Simulation summary

| compound | symmetry | system | theory | remark | result | measured |
|---|---|---|---|---|---|---|
| Hf3Ru2Ir | No. 123 | - | SevenNet-0 (machine-learned potential) | - | Voigt–Reuss–Hill shear modulus 18.71 GPa; E_Hill 54.44 GPa; elastic stiffness constant C11 212.4 GPa; elastic stiffness constant C12 198.3 GPa; elastic stiffness constant C13 193.6 GPa; elastic stiffness constant C33 207.2 GPa | - |
| Nb5V5Pd2 | Pmma | 2 + 2 superlattice | PET-OMAD-S (machine-learned potential) | - | Voigt–Reuss–Hill shear modulus 44.30 GPa; E_Hill 122.4 GPa; Poisson's ratio ν_H in the Hill approximation 0.381; longitudinal wave velocity of the polycrystalline aggregate 5.222 km s⁻¹; transverse acoustic velocity v_T in polycrystalline form 2.288 km s⁻¹; Debye temperature Θ_D from the average sound velocity 310.2 K | - |
| Ca4Pt4AlCd | No. 59 | m/n superlattice, m = 2, n = 2 | PET-OMAD-S (machine-learned potential) | - | Voigt–Reuss–Hill shear modulus 33.82 GPa; E_Hill 89.10 GPa; Poisson's ratio ν_H in the Hill approximation 0.317; longitudinal wave velocity of the polycrystalline aggregate 3.873 km s⁻¹; transverse acoustic velocity v_T in polycrystalline form 2.004 km s⁻¹; Debye temperature Θ_D from the average sound velocity 241.0 K | - |
| CaLaCu2Ge4 | No. 38 | - | PET-OMat-S (machine-learned potential) | - | Voigt–Reuss–Hill shear modulus 35.00 GPa; E_Hill 90.38 GPa; highest Γ-point phonon frequency of the simulation cell 246.4 cm^-1; Poisson's ratio ν_H in the Hill approximation 0.291; longitudinal wave velocity of the polycrystalline aggregate 4.385 km s⁻¹; transverse acoustic velocity v_T in polycrystalline form 2.381 km s⁻¹ | - |
| LiCuAl2Se2S2 | No. 81 | m/n superlattice, m = 2, n = 2 | PET-OMat-S (machine-learned potential) | - | Voigt–Reuss–Hill shear modulus 25.76 GPa; E_Hill 66.87 GPa; Poisson's ratio ν_H in the Hill approximation 0.298; longitudinal wave velocity of the polycrystalline aggregate 5.103 km s⁻¹; transverse acoustic velocity v_T in polycrystalline form 2.738 km s⁻¹; Debye temperature Θ_D from the average sound velocity 330.3 K | - |
| MgO | - | - | DFT (PBEsol) | - | Voigt–Reuss–Hill shear modulus 125.4 GPa; E_Hill 297.5 GPa; elastic stiffness constant C11 293.4 GPa; elastic stiffness constant C12 90.38 GPa; elastic stiffness constant C44 144.4 GPa; Poisson's ratio ν_H in the Hill approximation 0.186 | shear modulus = 130.2 GPa (periclase (rocksalt), 298 K, adiabatic), Young's modulus = 300 GPa (298 K), C11 = 289 GPa (rock-salt), C12 = 95.1 GPa (periclase, single crystal, 298 K), C44 = 148 GPa (periclase, single crystal, 298 K), Poisson's ratio = 0.18 (rock salt, 293 K) |
| ordered CdSe0.5S0.5 | No. 156 | m/n superlattice, m = 1, n = 1 | DFT (PBEsol) | - | Voigt–Reuss–Hill shear modulus 15.94 GPa; E_Hill 43.70 GPa; Poisson's ratio ν_H in the Hill approximation 0.371; longitudinal wave velocity of the polycrystalline aggregate 3.841 km s⁻¹; transverse acoustic velocity v_T in polycrystalline form 1.740 km s⁻¹; Debye temperature Θ_D from the average sound velocity 195.9 K | - |
| MgZnC | No. 216 | m/n superlattice, m = 1, n = 1 | SevenNet-l3i5 (machine-learned potential) | - | Voigt–Reuss–Hill shear modulus 73.68 GPa; E_Hill 184.3 GPa; highest Γ-point phonon frequency of the simulation cell 432.3 cm^-1; Poisson's ratio ν_H in the Hill approximation 0.251; longitudinal wave velocity of the polycrystalline aggregate 6.902 km s⁻¹; transverse acoustic velocity v_T in polycrystalline form 3.982 km s⁻¹ | - |
| InAl2NAsP | Pm | 1 + 1 superlattice | PET-MAD-S 1.6 (machine-learned potential) | - | Voigt–Reuss–Hill shear modulus 45.32 GPa; E_Hill 116.0 GPa; Poisson's ratio ν_H in the Hill approximation 0.280; H_V (empirical estimate) 6.843 GPa; longitudinal wave velocity of the polycrystalline aggregate 5.990 km s⁻¹; transverse acoustic velocity v_T in polycrystalline form 3.313 km s⁻¹ | - |
| InGa2AsPSb | No. 25 | m/n superlattice, m = 1, n = 1 | PET-MAD-S 1.6 (machine-learned potential) | - | Voigt–Reuss–Hill shear modulus 32.73 GPa; E_Hill 82.59 GPa; Poisson's ratio ν_H in the Hill approximation 0.262; H_V (empirical estimate) 4.943 GPa; longitudinal wave velocity of the polycrystalline aggregate 4.399 km s⁻¹; transverse acoustic velocity v_T in polycrystalline form 2.499 km s⁻¹ | - |
| Ca2Rh2SiGeN2 | No. 99 | m/n superlattice, m = 1, n = 1 | PET-OMat-S (machine-learned potential) | - | Voigt–Reuss–Hill shear modulus 51.11 GPa; E_Hill 132.9 GPa; highest Γ-point phonon frequency of the simulation cell 909.5 cm^-1; Poisson's ratio ν_H in the Hill approximation 0.300; longitudinal wave velocity of the polycrystalline aggregate 5.847 km s⁻¹; transverse acoustic velocity v_T in polycrystalline form 3.123 km s⁻¹ | - |
| Co2CuPtNi2Si6 | No. 6 | m/n superlattice, m = 1, n = 1 | PET-OMat-S (machine-learned potential) | - | Voigt–Reuss–Hill shear modulus 31.14 GPa; E_Hill 87.68 GPa; Poisson's ratio ν_H in the Hill approximation 0.408; longitudinal wave velocity of the polycrystalline aggregate 5.434 km s⁻¹; transverse acoustic velocity v_T in polycrystalline form 2.145 km s⁻¹; Debye temperature Θ_D from the average sound velocity 303.6 K | - |
| ordered Ta1.5Nb1.5Te | No. 148 | m/n superlattice, m = 2, n = 2 | PET-MAD-S 1.6 (machine-learned potential) | - | Voigt–Reuss–Hill shear modulus 90.50 GPa; E_Hill 230.0 GPa; Poisson's ratio ν_H in the Hill approximation 0.271; longitudinal wave velocity of the polycrystalline aggregate 4.844 km s⁻¹; transverse acoustic velocity v_T in polycrystalline form 2.716 km s⁻¹; Debye temperature Θ_D from the average sound velocity 342.0 K | - |
| SrLu2H8 | No. 123 | - | PET-OMAD-S (machine-learned potential) | - | Voigt–Reuss–Hill shear modulus 32.80 GPa; E_Hill 79.48 GPa; elastic stiffness constant C11 94.21 GPa; elastic stiffness constant C12 33.57 GPa; elastic stiffness constant C13 20.58 GPa; elastic stiffness constant C33 79.24 GPa | - |
| Rb2Pb2AsBi | P3m1 | - | DFT (PBEsol) | - | Voigt–Reuss–Hill shear modulus 11.10 GPa; E_Hill 28.18 GPa; elastic stiffness constant C11 37.01 GPa; elastic stiffness constant C12 14.80 GPa; elastic stiffness constant C13 13.32 GPa; elastic stiffness constant C33 27.93 GPa | - |
| TaFe2Pt | P4/mmm | - | PET-OMat-S (machine-learned potential) | - | Voigt–Reuss–Hill shear modulus 85.31 GPa; E_Hill 196.4 GPa; elastic stiffness constant C11 168.4 GPa; elastic stiffness constant C12 99.11 GPa; elastic stiffness constant C13 53.46 GPa; elastic stiffness constant C33 123.0 GPa | - |
| HfZrTeSe | No. 6 | m/n superlattice, m = 1, n = 1 | MACE-MPA-0 (machine-learned potential) | - | Voigt–Reuss–Hill shear modulus 40.59 GPa; E_Hill 106.7 GPa; highest Γ-point phonon frequency of the simulation cell 181.4 cm^-1; Poisson's ratio ν_H in the Hill approximation 0.314; longitudinal wave velocity of the polycrystalline aggregate 4.117 km s⁻¹; transverse acoustic velocity v_T in polycrystalline form 2.143 km s⁻¹ | - |
| MnCoFe2Al8 | P4/mmm | 1 + 1 superlattice | r2SCAN meta-GGA | doubtful | Voigt–Reuss–Hill shear modulus 61.53 GPa; E_Hill 150.3 GPa; elastic stiffness constant C11 91.22 GPa; elastic stiffness constant C12 81.57 GPa; elastic stiffness constant C13 79.12 GPa; elastic stiffness constant C33 186.1 GPa | - |
| Sr2LiAgIn4Sn2 | No. 38 | m/n superlattice, m = 1, n = 1 | PET-OMat-S (machine-learned potential) | - | Voigt–Reuss–Hill shear modulus 17.77 GPa; E_Hill 45.64 GPa; Poisson's ratio ν_H in the Hill approximation 0.284; longitudinal wave velocity of the polycrystalline aggregate 3.147 km s⁻¹; transverse acoustic velocity v_T in polycrystalline form 1.728 km s⁻¹; Debye temperature Θ_D from the average sound velocity 189.9 K | - |
| CuAgIn2Te4 | Pm | 1 + 1 superlattice | PET-OMat-S (machine-learned potential) | - | Voigt–Reuss–Hill shear modulus 13.15 GPa; E_Hill 35.32 GPa; highest Γ-point phonon frequency of the simulation cell 173.9 cm^-1; Poisson's ratio ν_H in the Hill approximation 0.343; longitudinal wave velocity of the polycrystalline aggregate 3.113 km s⁻¹; transverse acoustic velocity v_T in polycrystalline form 1.521 km s⁻¹ | - |
| Mn2Rh2Co2AlGa | P-4m2 | 1 + 1 superlattice | SevenNet-l3i5 (machine-learned potential) | - | Voigt–Reuss–Hill shear modulus 38.06 GPa; E_Hill 105.7 GPa; Poisson's ratio ν_H in the Hill approximation 0.388; longitudinal wave velocity of the polycrystalline aggregate 4.941 km s⁻¹; transverse acoustic velocity v_T in polycrystalline form 2.111 km s⁻¹; Debye temperature Θ_D from the average sound velocity 303.0 K | - |
| Y4PdAuPb2 | No. 2 | m/n superlattice, m = 2, n = 2 | PET-OMAD-S (machine-learned potential) | - | Voigt–Reuss–Hill shear modulus 28.84 GPa; E_Hill 75.93 GPa; Poisson's ratio ν_H in the Hill approximation 0.316; longitudinal wave velocity of the polycrystalline aggregate 3.486 km s⁻¹; transverse acoustic velocity v_T in polycrystalline form 1.808 km s⁻¹; Debye temperature Θ_D from the average sound velocity 205.3 K | - |
| AgCuAl2Se2Te2 | No. 5 | - | PET-OMat-S+D3(BJ) (machine-learned potential) | - | Voigt–Reuss–Hill shear modulus 19.13 GPa; E_Hill 51.64 GPa; highest Γ-point phonon frequency of the simulation cell 343.1 cm^-1; Poisson's ratio ν_H in the Hill approximation 0.350; longitudinal wave velocity of the polycrystalline aggregate 3.991 km s⁻¹; transverse acoustic velocity v_T in polycrystalline form 1.917 km s⁻¹ | - |
| Hg3S2Se | No. 9 | - | Stillinger-Weber (force field) | - | Voigt–Reuss–Hill shear modulus 22.23 GPa; E_Hill 59.61 GPa; Poisson's ratio ν_H in the Hill approximation 0.341; longitudinal wave velocity of the polycrystalline aggregate 3.411 km s⁻¹; transverse acoustic velocity v_T in polycrystalline form 1.677 km s⁻¹; Debye temperature Θ_D from the average sound velocity 189.1 K | - |